Simulation summary

Cs₂TiSnW₂O₁₆As₂ in #143, (01-14) face / r²SCAN / surface energy 0.43 J/m²